Computed values

When LiAg7 (Fm-3m) is calculated with r2SCAN, the frequency of the lowest Γ-point optical mode (negative values denote imaginary frequencies) is 62.50 cm^-1, the electron-phonon interaction constant lambda is 0.175 and the 300 K electron mean free path is 32.01 nm. We ran PBEsol on LiBGeO4 (I-4) (+1.6% biaxial strain in the (001) plane, other dimensions held) and found that its total energy per atom referenced to zero strain is 2.540 meV/atom and its average of the two in-plane principal stresses (tension taken as positive) is 3.057 GPa. We ran PBEsol on InBP2 (#160) and found that its Debye temperature (elastic) is 397.4 K. When MoSiAs (#129) is calculated with PBEsol (remark: without LO-TO splitting), the top zone-centre optical mode is 454 cm^-1.